Computed values

Calculations on SiCl₃N(CH₃)₂* → SiCl₂N(CH₃)₂* + Cl* on Co/Si-terminated CoSi₂(110) with rev-vdW-DF2 yield a Si-Cl distance in the transition state (breaking bond) of 2.21 Å, a magnitude of the transition state's imaginary frequency (rigid slab) of 63 cm-1, a net Bader charge on the adsorbate in the transition state of -0.19 e and a zero-point correction to the forward barrier of 0.01 eV. With r2SCAN+rVV10, we obtain for hexagonal wurtzite AlN having Mg on 12.5% of its cation sites and compensating vacancies on 4.17% of its N sites (fully relaxed, single Al₄₂Mg₆N₄₆ SQS) a volume per cation site of 21.45 Å³, a c/a ratio of 1.589 and a mean internal parameter u of 0.3873. With HSE, we obtain for P on Si's site next to a vacancy of Si in 4H-SiC (space group P63mc) (4H polytype, charge -1, spin 1, on the hexagonal site of Si and the quasi-cubic site of Si, about Cs symmetry, nucleus: C with 3 Si at 1.82 Å, 3.32 Å from the atom with the most spin) an isotropic ¹³C hyperfine coupling a of 62.1 MHz, an axial ¹³C hyperfine coupling b (A∥ = a + 2b) of 19.1 MHz, a net spin on the atom (in its Voronoi cell) of 0.439 electrons, a net s spin on the atom (in its PAW sphere) of 0.024 electrons and a net p spin on the atom (in its PAW sphere) of 0.220 electrons. Calculations on the band of the antisymmetric C-H stretch of CH3 bonded to N (the 2nd highest in wavenumber of 3 such; 4 modes per cell) at the reacting site after the step O-H* + Hf(NEtMe)4 → O-Hf(NEtMe)3* + HNEtMe on alpha-cristobalite SiO₂ (101) surface carrying 4.9 × 10¹⁴ single silanols/cm² (simulation cell of 1.6 nm²) with r2SCAN+rVV10 (remark: such values missed their lab check in r2SCAN+rVV10; the product may have lower forms) yield a harmonic wavenumber of the band's lowest mode of 2981 cm-1 and a harmonic wavenumber of the band's highest mode of 3070 cm-1. Calculations on a C atom occupying a N lattice site (CN) in orthorhombic Si₂N₂O (space group Cmc2₁) (charge +1, atom: N with 3 Si at 1.72 to 1.76 Å, 2.8 Å from the defect) with r²SCAN yield a Bader charge of N (ground state) of -2.22 e and a change in the Bader charge of N (from the perfect crystal) of 0.09 e. Calculations on single Sb atom on free-standing monolayer 1H-MoS₂ with a V_MoS3 vacancy complex (one Mo and three neighbouring S, cut from the upper face) with rev-vdW-DF2 on r2SCAN+rVV10 geometries (remark: not checked against measurements; leaving the opening costs more) yield a barrier to pass through the sheet from where it lands (from above) of 1.14 eV and a barrier to pass through the sheet from where it lands (from below) of 1.03 eV. Calculations on the gas-phase dissociation RuCl3Br⁺ → RuCl3⁺ + Br with ωB97M-V//ωB97X-D3(BJ) (remark: not checked against measurements) yield a dissociation energy at 0 K of 1.87 eV. With r2SCAN+rVV10, we obtain for HfCl4 adsorbed on a full inhibitor layer of aniline (bound by aniline + OH* → C6H6N* + H2O; 4.3 per nm²), less one molecule per cell, on amorphous InGaZnO₄ with 6.9 OH/nm² (supercell area of 1.16 nm²) (remark: not checked against measurements; includes a rearrangement of the surface; one patch of a glass that a learned potential made; the slab has a lower form) a molecular adsorption energy (negative if bound) of -1.27 eV.